First-principles data

- Sc5Co4In [P4/mmm]: DFT-HSE06 (remark: doubtful) formation energy -0.53 eV per atom